Calculated properties

LDA predicts that the (11-20) surface of In2Al3P3Sb2 (R3m) (6.2 Å film) (remark: doubtful: it includes the strain energy of another functional's geometry) has a surface energy of 0.71 J/m2.
v2-sregTM predicts that neutral antisite Ru on the Zn sublattice (site 4 of 4) in Ru2CuZn9 (P4/mmm) (48-atom host supercell) has a mean density of states in a window of roughly ±0.4 eV centred on EF of 0.459 states/eV per atom.
GGA-PBEsol predicts that a neutral Nb vacancy in Nb2RuIr9 (P4/mmm) (48-atom cell, from the pure elements) (remark: doubtful) has a defect formation energy of 3.95 eV.
HSE gives Sn substituting for Ga (site 4 of 6) in Ga3AlN3As (Pm) (1 in 12) a substitutional energy of 1.24 eV.
MACE-MPA-0+D3(BJ) (machine-learned potential) predicts that Ba2HfSe4 (P2_1/m) has an average volume per atom of 32.8 Å³/atom.
LDA gives KLiS (P63/mmc) a theoretical VBM–CBM gap of 2.51 eV.
vdW-DF-cx predicts that Lu replacing Ba (site 2 of 2) in Ba4NiSbO8 (P2/m) (site fraction 1/8) (remark: doubtful) has a theoretical largest gap near EF of 0.627 eV.
GGA-PBEsol predicts that S replacing Se in NaGdSe2 (R-3m) (with 7.14% sulfur) has a net spin magnetization integrated over the cell of 49 μ_B and a largest local spin magnetic moment μ_spin of 6.936 μ_B.
r²SCAN gives Ge substituting for C (next to 3 Hf and 3 V) in Hf2VC3 (P-3m1) (1 in 12) (remark: doubtful) a substitutional energy of 2.40 eV.
v2-sregTM gives Sc5ZrRh4 (P4/mmm) a mean density of states in a window of roughly ±0.2 eV centred on EF of 0.661 states/eV per atom.
r²SCAN predicts that LiAlS2 (lithium aluminum disulfide) (I-42d) has a hole conductivity effective mass (directional harmonic mean) of 0.761 m₀.
SG4 gives the (11-20) facet of Ru (ruthenium) (R-3m) (5.4 Å thick layer) (remark: doubtful: it includes the strain energy of another functional's geometry) a surface energy of 3.70 J/m2.
HSE12s gives the (110) surface of Zr4CoAg (P4/mmm) (9.0 Å film) (remark: doubtful: it includes the strain energy of another functional's geometry) a surface energy of 1.95 J/m2.
rev-vdW-DF2 predicts that an ultrathin sheet of VSn2Se6 (R-3) (2-layer slab) (remark: doubtful) has a cleavage energy of 0.25 J/m2.
M05 predicts that neutral antisite Bi on the Cd sublattice (next to 6 S) in CdBiS2Cl (C2/m) (30-atom host supercell) has a largest local spin magnetic moment μ_spin of 0.049 μ_B.
GGA-PBEsol gives TiNbNi2Zn2 (P-3m1) an average volume per atom of 13.1 Å³/atom.
LDA predicts that Bi replacing Sb in Zr3Ti3GaSb2 (P-62m) (site fraction 1/6) has a mean density of states in a window of roughly ±0.4 eV centred on EF of 0.643 states/eV per atom.
PET-MAD-S 1.6 (machine-learned potential) predicts that Sr4LiAg3Te4F4 (I-42m) has an average volume per atom of 22.7 Å³/atom.
r²SCAN predicts that WPd7Pt (Imm2) has a mean density of states in a window of roughly ±0.4 eV centred on EF of 0.751 states/eV per atom and an energy relative to the composition-weighted average of WPt8 and WPd8 in their I4/mmm forms of -8.148 meV per atom.
r²SCAN gives Ti2Ge (I4/mmm) a formation energy of -0.64 eV atom⁻¹.
HSE predicts that Ni replacing Fe in H2FePO5 (C2/c) (site fraction 1/4) (remark: not the ground state) has a substitutional energy of 2.03 eV.
r²SCAN predicts that Si2Ge (P4_32_12) has a single-crystal elastic constant C44 of 66.76 GPa, a ν_VRH of 0.177, a Vickers hardness HV from an empirical formula of 9.898 GPa, a longitudinal wave speed cL in a polycrystal of 6.684 km/s, a polycrystalline shear wave velocity of 4.188 km/s and a Debye temperature ΘD from the average sound velocity of 513.9 K.
r²SCAN predicts that Cd2HgZnS4 (P1) has a lattice constant a of 4.057 angstrom, a b lattice parameter of 7.060 angstrom and a c-axis lattice parameter of 7.083 angstrom.
GGA-PBEsol gives Al replacing Zn in AgZn2Ga (P4/mmm) (site fraction 1/16) (remark: doubtful: the k-mesh, or the interpolation on it, may be too coarse) a mean density of states in a window of roughly ±0.4 eV centred on EF of 0.273 states/eV per atom.
vdW-DF3-opt2 predicts that a neutral As vacancy in Ga6N2P3As (P3m1) (48-atom cell, from the pure elements) (remark: doubtful) has a defect formation energy of 1.99 eV.
r2SCAN+rVV10 predicts that La2PtSn2(010) (C2/m) (9.3 Å thick layer) has a vacuum work function of 3.56 eV.
r²SCAN gives In3NPSb (Cm) an average volume per atom of 24.8 Å³/atom.
HSE predicts that Pt replacing In (site 1 of 2) in InSnSb (R3m) (site fraction 1/8) has a mean density of states in a window of roughly ±0.4 eV centred on EF of 0.322 states/eV per atom.
vdW-DF2 gives ordered Ge2.5Si0.5C (Pm) (remark: doubtful: it includes the strain energy of another functional's geometry) a formation energy of 0.60 eV atom⁻¹.
r2SCAN+SOC predicts that Mg replacing Ca in SrCa2Pt9 (C2/m) (site fraction 1/6) has a mean density of states in a window of roughly ±0.4 eV centred on EF of 0.566 states/eV per atom.
r²SCAN predicts that Sc2SbTe(110) (P4/mmm) (11.6 Å thick layer) has a mean density of states in a window of roughly ±0.2 eV centred on EF of 0.557 states/eV per atom.
GGA-PBEsol gives Al2SiS (I-42d) a single-crystal elastic constant C33 of 103.1 GPa, a single-crystal elastic constant C44 of 42.52 GPa, a ν_VRH of 0.294, a longitudinal wave speed cL in a polycrystal of 7.177 km/s, a polycrystalline shear wave velocity of 3.877 km/s and a Debye temperature ΘD from the average sound velocity of 462.8 K.